Simulation summary

formula; system; theory; remark; O 1s BE shift (initial state only) vs. mean O BE of the defect-free film [eV]; ΔE_B(O 1s, initial state) with respect to the same site in the defect-free cell [eV]
a-InGaZnO4; "O atom (bonded to 2 Ga and 2 Zn; 3.31 Å from the defect) at interstitial H (charge -1; as a hydroxyl; nearest metals Ga at 2.4 Å, Ga at 2.5 Å, Ga at 2.7 Å, In at 2.8 Å and Ga at 2.9 Å)"; r²SCAN; "not checked against measurements; a learned potential made the glass; it may ionize in a larger cell; metals trap two of the electrons, and in HSE06 such forms are almost never as stable as charge +1; without the cell's charged background, about 0.2 eV higher per unit of positive charge; with the core hole its sign may differ"; -0.33; -0.04